With r²SCAN, we obtain for intermetallic Fe₅Pt₆Ga [Immm] a G-modulus of 86 GPa and an E of 229 GPa.

Calculations on KAu2Cd4 [P42/mnm] with PBEsol yield a G-modulus of 19 GPa and an E of 51 GPa.